1. Ge: the Ge(001) surface with 1 Cl, 1 Ge, 1 S and 2 H added, structure 9dbd83: r2SCAN energy relative to the initial configuration -0.12 eV
2. α-quartz GeO2: r2SCAN+rVV10 mass density 4.39 g/cc, E_hull (compound itself excluded from the hull) 102 meV per atom, cohesive energy of the solid 5.05 eV atom⁻¹ [expt.: density = 4.228 g/cm³ (hexagonal, α-quartz type), cohesive energy = 4.9094 eV per atom (hexagonal, 0 K)]
3. ZnSb2O4 [Pbcn]: r2SCAN+D4 calculated VBM–CBM gap 2.83 eV
4. MgNi2In2Sn [R3m], (0001) surface: RPBE adsorption energy of atomic hydrogen at the GGA-RPBE level -0.08 eV, DFT-RPBE CO adsorption energy -1.14 eV, RPBE ΔΔE_ads (H − CO) 1.05 eV
5. BP, doped with 10^20.1 cm⁻³ Si, grown at 1100 °C with anion share 0: r2SCAN (remark: in holes, at the solubility limit) log10 of the doping limit in cm⁻³ 19.48
6. Si: the Si(001) surface with 3 Cl added and 2 Si removed, structure 308fe4: r2SCAN energy relative to the initial configuration -0.45 eV
7. Ir3Zn [P6_3/mmc]: r2SCAN mass density 18.92 g/cc, E_hull (compound itself excluded from the hull) 191 meV per atom, cohesive energy of the solid 5.64 eV atom⁻¹, density of states at the Fermi level 1.35 per eV per atom
8. KCaH3 [Pnma]: r2SCAN calculated VBM–CBM gap 3.82 eV
9. BaPt [Cmcm], (010) slab: r2SCAN surface formation energy 0.40 J m⁻²
10. YNbN2 [R-3m]: r2SCAN V/N 12.3 Å³ per atom
11. GaN: GaN with 2 C and 1 Si added, and 1 Ga and 1 N removed, in charge state +2, structure 6fc469: PBEsol energy relative to the initial configuration -1.40 eV
12. TlAlF4 [C2/c]: r2SCAN+rVV10 mass density 6.40 g/cc, E_hull (compound itself excluded from the hull) -29 meV per atom, cohesive energy of the solid 4.90 eV atom⁻¹ [expt.: TlAlF4 (tetragonal, P4/mmm): density = 6.09 g/cm³]